V5C3H2 in C2/m by r2SCAN → density 5.69 g/cm³, cohesive energy 5.62 eV/atom, states at Fermi level 0.61 per eV per atom